Crystal, System, Functional, Remark, "Infrared intensity (per cell, field normal to the surface) [km/mol]"
"hydroxylated α-cristobalite SiO2(101) (single silanols, 4.9 OH/nm²)", "band of the Si-O stretch of OH bonded to La and Si (2 modes per cell) at the reacting site before the step La-O-H* + Hf(NMe2)4 → La-O-Hf(NMe2)3* + HNMe2 (earlier: LaCp3 binds at O-H and loses Cp as CpH, then H2O replaces the grafted group's Cp with OH, releasing CpH (twice)), 1.6 nm² per periodic cell", rev-vdW-DF2, "not checked against measurements; other bonds also changed, which the equation doesn't show", 83